Computed values

clean Ge(100)-p(2×2) with buckled dimers, band of the antisymmetric N-C stretch of CH3 bonded to N (mixed with the rock of CH3 bonded to N; the lower in wavenumber of 2 such; one mode per cell) at the reacting site after the step Hf(NMe2)4 → Hf(NMe2)3* + NMe2*, 1.3 nm² cell
functional: DFT-PBEsol
remark: another conformer than in r2SCAN+rVV10; the product may have lower forms
mean length of the stretching bonds: 1.465 Å

amorphous InGaZnO4 surface model (OH coverage = 6.9 nm⁻²), band of the W-F stretch of F bonded to W (mixed with the W-O stretch of OH bonded to Ga and W; skeletal bend at W bonded to five F and two O; the 3rd highest in wavenumber of 3 such; one mode per cell) at the reacting site before the step O-WF5* + H2O → O-WF4(OH)* + HF (earlier: WF6 binds at O-H and loses F as HF), 1.2 nm² cell
functional: rev-vdW-DF2
remark: one small patch, and a learned potential made the glass
mean length of the stretching bonds: 1.932 Å

hydroxylated α-Al2O3(0001), with 15.3 bridging OH per nm², band of the Al-O stretch of OH bonded to two Al (the higher in wavenumber of 2 such; one mode per cell) at the reacting site after the step O-SiMe3* + TiCl4 → O-TiCl3* + SiMe3Cl (earlier: SiMe3(NMe2) binds at O-H and loses NMe2 as HNMe2), 1.4 nm² cell
functional: rev-vdW-DF2
remark: the product may have lower forms
mean length of the stretching bonds: 1.810 Å

α-cristobalite SiO2(101) slab bearing 4.9 single silanols (≡Si-OH) per square nanometer of surface, band of the symmetric Si-C stretch of CH3 bonded to Si (one mode per cell) at the reacting site after the step Hf-O-H* + SiMe3(NMe2) → Hf-O-SiMe3* + HNMe2 (earlier: HfCl4 binds at O-H and loses Cl as HCl, then H2O replaces the grafted group's Cl with OH, releasing HCl (three times)), 1.6 nm² cell
functional: rev-vdW-DF2
remark: another conformer than in r2SCAN+rVV10; the product may have lower forms
mean length of the stretching bonds: 1.874 Å

otherwise H-passivated (110) surface of Si, band of the Si-Cl stretch of Cl bonded to Si (one mode per cell) at the reacting site after the step SnCl4(g) → SnCl3* + Cl* (at two bonded surface atoms (bare Si and bare Si)), 1.3 nm² cell
functional: rev-vdW-DF2
remark: the product may have lower forms
mean length of the stretching bonds: 2.097 Å

bare W(110) surface, band of the C-H stretch of CH bonded to two C and Ru (5 modes per cell) at the reacting site after the step RuCp2 → Ru(C5H5)* + C5H5*, 1.1 nm² cell
functional: rev-vdW-DF2
remark: the product may have lower forms
mean length of the stretching bonds: 1.089 Å

sphalerite-type ZnS(110) with a 2:1 mix of molecular and dissociated (SH + H) H2S, totaling one molecule per surface Zn, band of the S-H stretch of weakly hydrogen-bonded SH2 bonded to Zn (the 3rd highest in wavenumber of 3 such; 2 modes per cell) at the reacting site before the step S-H* + SiMe3(NMe2) → S-SiMe3* + HNMe2, 1.2 nm² cell
functional: DFT-PBEsol
mean length of the stretching bonds: 1.392 Å

β-Si3N4(0001) with 6.0 NH2 and 6.0 NH per nm², band of the symmetric N-H stretch of hydrogen-bonded NH2 bonded to Si (one mode per cell) at the reacting site after the step N-H* + Ru(EtCp)(dmpd) → N-Ru(EtCp)* + Hdmpd (dmpd = 2,4-dimethylpentadienyl), 1.5 nm² cell
functional: DFT-PBEsol
remark: the product may have lower forms
mean length of the stretching bonds: 1.029 Å

bare Mo(110), band of the antisymmetric C-H stretch of CH3 bonded to C (the highest in wavenumber of 3 such; one mode per cell) at the reacting site after the step ZnEt2 → ZnEt* + Et*, 1.1 nm² cell
functional: DFT-PBEsol
remark: the product may have lower forms
mean length of the stretching bonds: 1.101 Å

(0001) face of 4H-SiC with each surface silicon capped by a single OH group, band of the O-H stretch of weakly hydrogen-bonded OH bonded to Si (3 modes per cell) at the reacting site after the step O-H* + HfCl4 → O-HfCl3* + HCl, 1.0 nm² cell
functional: DFT-PBEsol
remark: an idealized termination; the product may have lower forms
mean length of the stretching bonds: 0.982 Å

hydroxylated monoclinic HfO2(001), with 7.6 bridging OH per nm², band of the O-H stretch of hydrogen-bonded OH bonded to two Hf (the lower in wavenumber of 2 such; one mode per cell) at the reacting site after the step O-H* + MoO2Cl2 → O-MoO2Cl* + HCl, 1.1 nm² cell
functional: DFT-PBEsol
remark: the product may have lower forms
mean length of the stretching bonds: 1.034 Å

bare Co(0001) surface, band of the N-H stretch of NH bonded to C and two Co (one mode per cell) at the reacting site after the step aniline → NHPh* + H* (aniline dissociates at a bond to H), 0.8 nm² cell
functional: rev-vdW-DF2
remark: the product may have lower forms
mean length of the stretching bonds: 1.032 Å

bare Ir(111) surface, band of the antisymmetric C-H stretch of CH3 bonded to C (4 modes per cell) at the reacting site after the step ZnEt2 → ZnEt* + Et*, 1.0 nm² cell
functional: rev-vdW-DF2
remark: the product may have lower forms
mean length of the stretching bonds: 1.106 Å

bare Pt(111), band of the symmetric Pt-O stretch of O bonded to three Pt (one mode per cell) at the reacting site after the step MoO2Cl2 → MoOCl2* + O*, 1.1 nm² cell
functional: r²SCAN+rVV10
remark: the product may have lower forms
mean length of the stretching bonds: 2.035 Å
Cartesian force constant between the bond's two atoms (along the bond): 8.1 eV/Å²

bare Al(111) surface, band of the antisymmetric Si-C stretch of CH3 bonded to Si (mixed with the rock of CH3 bonded to Si; 2 modes per cell) at the reacting site after the step SiMe3(NMe2) → SiMe3* + NMe2*, 1.1 nm² cell
functional: rev-vdW-DF2
remark: the product may have lower forms
mean length of the stretching bonds: 1.896 Å

hydroxylated m-ZrO2(001) surface at a bridging OH coverage of 7.5 nm⁻², band of the O-H stretch of OH bonded to two Zr (3 modes per cell) at the reacting site before the step O-H* + MoO2Cl2 → O-MoO2Cl* + HCl, 1.1 nm² cell
functional: r²SCAN+rVV10
mean length of the stretching bonds: 0.961 Å
Cartesian force constant between the bond's two atoms (along the bond): 49.5 eV/Å²

GaN(10-10), with one NH2 on each top Ga and one H on each top N, band of the N-H stretch of hydrogen-bonded NH bonded to Ga and Hf (one mode per cell) at the reacting site after the step N-H* + HfCl4 → N-HfCl3* + HCl, 1.0 nm² cell
functional: rev-vdW-DF2
remark: the product may have lower forms
mean length of the stretching bonds: 1.041 Å

hydroxylated hexagonal La2O3(0001), with 10.0 OH per nm², band of the O-H stretch of weakly hydrogen-bonded OH bonded to three La (the lower in wavenumber of 2 such; one mode per cell) at the reacting site before the step O-H* + HfCl4 → O-HfCl3* + HCl, 1.2 nm² cell
functional: rev-vdW-DF2
remark: one of several forms of this termination
mean length of the stretching bonds: 0.977 Å

Ru(0001) with hcp-site O at one-quarter-monolayer coverage in a (2×2) arrangement, band of the C-H stretch of CH3 bonded to N (the 4th highest in wavenumber of 4 such; one mode per cell) at the reacting site after the step Hf(NMe2)4 → Hf(NMe2)3* + NMe2*, 1.0 nm² cell
functional: DFT-PBEsol
remark: the product may have lower forms
mean length of the stretching bonds: 1.140 Å

bare InAs(110), band of the symmetric C-H stretch of CH3 bonded to Si (3 modes per cell) at the reacting site after the step SiMe3(NMe2) → SiMe3* + NMe2*, 1.6 nm² cell
functional: r²SCAN+rVV10
remark: the product may have lower forms
mean length of the stretching bonds: 1.095 Å
Cartesian force constant between the bond's two atoms (along the bond): 29.8 eV/Å²